First-principles data

With PBE+D3(BJ), we obtain for hexagonal WSSe in P-6m2 (3 GPa) a wavenumber of the lowest-lying optical phonon at the Brillouin zone centre (negative if imaginary) of 24.77 1/cm, an average high-frequency dielectric constant of 13.18 and an orientationally averaged refractive index in the long-wavelength limit of 3.631.

Calculations on trigonal HgTe in P3_221 (under biaxial strain of +2.25% in the (0001) plane, other dimensions fixed) with PBE+D3 yield a wavenumber of the lowest-lying optical phonon at the Brillouin zone centre (negative if imaginary) of 30.96 1/cm.